Relaxed structures from a DFT study of the reaction Co(CO)3(NO)* → Co(CO)2(NO)* + CO* on Al/Co-terminated CoAl(110) precovered with 4.4 CH3 per nm²

They can include metastable forms and reference structures, such as a clean host or a free molecule. Learned potentials proposed many of the starting structures, and made any amorphous part.

A slab (Al32C4Co32H12), relaxed in rev-vdW-DF2 with the first 32 atoms held:
80
Lattice="9.8332 0 0 -3.2777 9.2708 0 0 0 25" pbc="T T F"
Al 0 0 6
Co 2.458 0 6
Al 4.917 0 6
Co 7.375 0 6
Co -0.819 2.318 6
Al 1.639 2.318 6
Co 4.097 2.318 6
Al 6.555 2.318 6
Al -1.639 4.635 6
Co 0.819 4.635 6
Al 3.278 4.635 6
Co 5.736 4.635 6
Co -2.458 6.953 6
Al 0 6.953 6
Co 2.458 6.953 6
Al 4.917 6.953 6
Co 0.819 1.159 8.007
Al 3.278 1.159 8.007
Co 5.736 1.159 8.007
Al 8.194 1.159 8.007
Al 0 3.477 8.007
Co 2.458 3.477 8.007
Al 4.917 3.477 8.007
Co 7.375 3.477 8.007
Co -0.819 5.794 8.007
Al 1.639 5.794 8.007
Co 4.097 5.794 8.007
Al 6.555 5.794 8.007
Al -1.639 8.112 8.007
Co 0.819 8.112 8.007
Al 3.278 8.112 8.007
Co 5.736 8.112 8.007
Al 4.914 0.02 10.045
Al 1.633 2.318 10.001
Co 4.095 2.332 9.988
Al 6.557 2.321 9.996
Co 9.009 2.313 9.999
Co 0.794 4.649 9.995
Co 5.738 4.634 9.999
Al 3.268 4.651 10.02
Co -2.449 6.939 9.995
Co 2.461 6.959 10.001
Al 4.919 6.951 9.999
Co -0.801 9.258 10.004
Co 4.095 9.27 10.005
Al 6.559 9.252 10.036
Al 8.198 4.619 10.053
Al 0.003 6.958 10.067
Co 0.855 1.168 11.944
Co 2.414 3.469 11.925
Co 5.805 1.269 11.987
Co 7.333 3.368 11.999
Al 4.836 3.535 12.042
Al 6.606 5.755 12.031
Co 4.11 5.886 11.989
Co 5.657 8.019 12.011
Al 8.276 1.086 12.065
Al 3.282 1.203 12.086
Al -0.02 3.457 12.111
Co -0.825 5.777 12.079
Al 1.651 5.793 12.051
Al -1.661 8.113 12.067
Co 0.828 8.185 12.053
Al 3.189 8.17 12.064
C 6.087 2.675 13.626
C 5.348 6.596 13.618
H 4.338 6.141 13.871
C 1.65 7.978 13.948
H 6.025 1.615 13.988
H 7.087 3.052 13.974
C -1.086 5.917 14.098
H 5.331 7.62 14.062
H 5.328 3.226 14.22
H 6.083 6.028 14.221
H 2.668 8.283 14.279
H 1.501 6.977 14.385
H -1.801 5.19 14.514
H -0.105 5.667 14.533
H -1.359 6.912 14.491
H 0.978 8.68 14.468
